Calculated properties

LAK on r2SCAN geometries run on GaN:Hf (P63mc, [Hf] = 2.7×10²¹ cm⁻³, 6.25% of Ga sites), periodically repeated neutral dopants, lattice constants fixed at the undoped r2SCAN values, no SOC (remark: not checked against measurements) finished: lowest Hf d-level centroid in the CB, E − E_VBM = 4.72 eV, bottom of the lowest-lying hafnium d band within the conduction band, with respect to the VBM = 4.51 eV, top of the lowest Hf d level in the conduction band above the valence band edge = 5.04 eV, lowest CB Hf d level occupation = 0.0 %, localisation on the Hf atom of the lowest Hf d band in the conduction band = 55 %